formula, symmetry, case, functional, result
Pt₄Cu₅, I4/mmm, -, r2SCAN, D(E) averaged from about 0.2 eV below to about 0.2 eV above E_F 0.692 states/eV per atom
ordered AlAs₀.₅Sb₀.₅, R3̄m, "Hᵢ⁰ defect, periodic cell with 28 atoms", r2SCAN, largest host-atom relaxation distance 0.261 Å